Simulation summary

With r2SCAN, we obtain for indium incorporated on the gallium sublattice in wurtzite GaN (charge-neutral) an In–N distance to the 3 nearest N neighbors of 2.11 angstrom, a radial force constant kr between In and each of its 3 nearest N neighbours of 9.9 eV/Å², a 4th shortest In–N interatomic distance of 2.12 angstrom and an In–N stretching force constant for the 4th nearest N atom of 9.4 eV/Å².